Simulation summary

tetragonal CuHg2AlS4 in I-4, H_i, at the allowed chemical potentials that minimize its formation energy | r2SCAN with HSE06 band edges | defect formation energy at the valence band maximum (q = +1) 0.37 eV | defect formation energy at the valence band maximum (q = 0) 1.70 eV | defect formation energy at the valence band maximum (q = -1) 3.57 eV
triclinic Ba2V2O7 in P-1, (001) face, top layer O, then BaO3, from the bulk band edges | HSE06 hybrid DFT | valence band maximum below the vacuum level 7.22 eV